LAK on r2SCAN geometries run on β-Ga₂O₃ (space group C2/m) doped with 1.6×10²¹ cm⁻³ Zr (4.17% substitution on the Ga sublattice), periodically repeated neutral dopants, site with 6 O neighbors and point symmetry m, r2SCAN lattice constants of the pristine host, no SOC (remark: not checked against measurements) finished: calculated band gap Eg of the undoped host = 3.243 eV
LAK on r2SCAN geometries run on rhombohedral InGaZnO₄ (R3m) with Ge substituting for 11.1% of the In (1.4×10²¹ dopants per cm³), Ga and Zn ordered into separate layers, periodic impurities in the neutral charge state, lattice vectors from r2SCAN before doping, SOC off (remark: not checked against measurements) finished: calculated band gap Eg of the undoped host = 1.981 eV
LAK on r2SCAN geometries run on 3C-SiC (F-43m) with B on 0.926% of the C sites (4.5×10²⁰ cm⁻³), periodic array of neutral dopants, at the undoped r2SCAN lattice, no spin-orbit coupling (remark: not checked against measurements) finished: calculated band gap Eg of the undoped host = 2.135 eV
r²SCAN run on Ge (Fd-3m) with As on 1.56% of the Ge sites (6.8×10²⁰ cm⁻³), periodic array of neutral dopants, at the undoped r2SCAN lattice, no spin-orbit coupling, conduction band edge taken at L (remark: not checked against measurements; the band edge that is followed isn't the host's outermost in this method) finished: calculated band gap Eg of the undoped host = 0.448 eV
LAK on r2SCAN geometries run on 4H polytype of SiC (P6₃mc) in which gallium occupies 0.781% of the silicon sites (3.8×10²⁰ dopants per cm³), neutral dopant in a periodic supercell, hexagonal site with 4 C neighbors, undoped r2SCAN lattice parameters, 3m site symmetry, without SOC (remark: not checked against measurements) finished: calculated band gap Eg of the undoped host = 3.008 eV
TASK on r2SCAN+rVV10 geometries run on 2H-WSe₂ (P63/mmc) with 6.25% of the Se atoms replaced by As (2.0×10²¹ cm⁻³), layered bulk crystal, periodic neutral dopants, pristine r2SCAN+rVV10 cell, no SOC (remark: not checked against measurements) finished: calculated band gap Eg of the undoped host = 1.395 eV
TASK on r2SCAN geometries run on silicon-doped SnO₂ (P42/mnm) with [Si_Sn] = 8.6×10²⁰ cm⁻³ (3.12% of that sublattice), without spin-orbit coupling, periodic arrangement of neutral dopant atoms, undoped bulk r2SCAN cell dimensions (remark: not checked against measurements) finished: calculated band gap Eg of the undoped host = 2.652 eV, calculated occupied–unoccupied gap of the doped cell on the sampled k-grid = 2.483 eV
HSE06 on r2SCAN+rVV10 geometries run on Cl-doped 2H-MoSe₂ (P63/mmc) with 2.08% of Se sites substituted (6.7×10²⁰ cm⁻³), layered bulk crystal, periodic neutral dopants, pristine r2SCAN+rVV10 cell, no SOC (remark: not checked against measurements) finished: calculated band gap Eg of the undoped host = 1.388 eV
TASK on r2SCAN geometries run on 0.781 at.% C-substituted Ge (Fd-3m, impurity density 3.4×10²⁰ cm⁻³), regularly spaced neutral dopants, constrained to the pristine r2SCAN cell, no SO coupling, CBM assigned to the L point (remark: not checked against measurements; the band edge that is followed isn't the host's outermost in this method) finished: calculated band gap Eg of the undoped host = 0.786 eV
TASK on r2SCAN geometries run on hexagonal SiC (4H, P6₃mc) with 3.0×10²¹ Ge atoms/cm³ occupying 6.25% of the C positions, neutral dopant in a periodic supercell, hexagonal site with 4 Si neighbors, undoped r2SCAN lattice parameters, 3m site symmetry, without SOC (remark: not checked against measurements) finished: calculated band gap Eg of the undoped host = 2.955 eV
LAK on r2SCAN+rVV10 geometries run on Nb-doped 2H-WS₂ (P63/mmc) with 4.17% of W sites substituted (7.7×10²⁰ cm⁻³), layered bulk crystal, periodic neutral dopants, pristine r2SCAN+rVV10 cell, no SOC (remark: not checked against measurements) finished: calculated band gap Eg of the undoped host = 1.193 eV
TASK on r2SCAN geometries run on β polymorph of Ga₂O₃ (C2/m) with 9.5×10²⁰ antimony atoms per cm³ in place of 2.5% of its gallium atoms, periodically repeated neutral dopants, site with 6 O neighbors and point symmetry m, r2SCAN lattice constants of the pristine host, no SOC (remark: not checked against measurements) finished: calculated band gap Eg of the undoped host = 4.059 eV, calculated occupied–unoccupied gap of the doped cell on the sampled k-grid = 1.731 eV
LAK on r2SCAN geometries run on Si₃Ge (P-4m2) doped with boron to 2.5×10²⁰ cm⁻³ (0.694% of the silicon sites), ordered alloy, periodic array of neutral dopants, site beside 4 Si, at the undoped r2SCAN lattice, site symmetry -42m, no spin-orbit coupling (remark: not checked against measurements) finished: calculated band gap Eg of the undoped host = 0.929 eV
LAK on r2SCAN geometries run on F-43m InP host with carbon incorporated at 3.12% of the phosphorus lattice positions (6.1×10²⁰ cm⁻³), neutral dopants in a periodic supercell, lattice constants fixed at the undoped r2SCAN+rVV10 values, without SOC (remark: not checked against measurements) finished: calculated band gap Eg of the undoped host = 1.605 eV
TASK on r2SCAN geometries run on SiGe (F-43m) with P on 1.56% of the Ge sites (3.7×10²⁰ cm⁻³), ordered alloy, periodic array of neutral dopants, at the undoped r2SCAN lattice, no spin-orbit coupling (remark: not checked against measurements) finished: calculated band gap Eg of the undoped host = 1.105 eV
r²SCAN run on hexagonal SiC (4H, P6₃mc) with 1.0×10²¹ Sb atoms/cm³ occupying 2.08% of the Si positions, neutral dopant in a periodic supercell, hexagonal site with 4 C neighbors, undoped r2SCAN lattice parameters, 3m site symmetry, without SOC (remark: not checked against measurements) finished: calculated band gap Eg of the undoped host = 2.605 eV
LAK on r2SCAN geometries run on In2O3 (Ia-3) with Ge on 6.25% of the In sites (1.9×10²¹ cm⁻³), periodic array of neutral dopants, site beside 6 O, at the undoped r2SCAN lattice, site symmetry -3, no spin-orbit coupling (remark: not checked against measurements) finished: calculated band gap Eg of the undoped host = 1.915 eV
LAK on r2SCAN geometries run on 1.56 at.% Sn-substituted Ge (Fd-3m, impurity density 6.8×10²⁰ cm⁻³), regularly spaced neutral dopants, constrained to the pristine r2SCAN cell, no SO coupling, CBM assigned to the L point (remark: not checked against measurements) finished: calculated band gap Eg of the undoped host = 0.754 eV, calculated occupied–unoccupied gap of the doped cell on the sampled k-grid = 0.727 eV
LAK on r2SCAN geometries run on rhombohedral InGaZnO₄ (R3m) with Sn substituting for 11.1% of the In (1.4×10²¹ dopants per cm³), Ga and Zn ordered into separate layers, periodic impurities in the neutral charge state, lattice vectors from r2SCAN before doping, SOC off (remark: not checked against measurements) finished: calculated band gap Eg of the undoped host = 1.981 eV
LAK on r2SCAN geometries run on β polymorph of Ga₂O₃ (C2/m) with 9.5×10²⁰ niobium atoms per cm³ in place of 2.5% of its gallium atoms, periodically repeated neutral dopants, site with 6 O neighbors and point symmetry m, r2SCAN lattice constants of the pristine host, no SOC (remark: not checked against measurements) finished: calculated band gap Eg of the undoped host = 3.245 eV
r2SCAN on r2SCAN+rVV10 geometries run on 2H-WSe2 (P63/mmc) with N on 6.25% of the Se sites (2.0×10²¹ cm⁻³), bulk layered crystal, periodic array of neutral dopants, at the undoped r2SCAN+rVV10 lattice, no spin-orbit coupling (remark: not checked against measurements) finished: calculated band gap Eg of the undoped host = 1.136 eV
r²SCAN run on rhombohedral InGaZnO₄ (R3m) with Ce substituting for 25% of the Ga (3.1×10²¹ dopants per cm³), Ga and Zn ordered into separate layers, periodic impurities in the neutral charge state, lattice vectors from r2SCAN before doping, SOC off (remark: not checked against measurements) finished: calculated band gap Eg of the undoped host = 1.748 eV
TASK on r2SCAN geometries run on 3C-SiC (F-43m) with P on 3.7% of the Si sites (1.8×10²¹ cm⁻³), periodic array of neutral dopants, at the undoped r2SCAN lattice, no spin-orbit coupling (remark: not checked against measurements) finished: calculated band gap Eg of the undoped host = 1.990 eV
LAK on r2SCAN geometries run on β-Ga2O3 (C2/m) with Ge on 1.67% of the Ga sites (6.3×10²⁰ cm⁻³), periodic array of neutral dopants, site beside 4 O, at the undoped r2SCAN lattice, site symmetry m, no spin-orbit coupling (remark: not checked against measurements) finished: calculated band gap Eg of the undoped host = 3.245 eV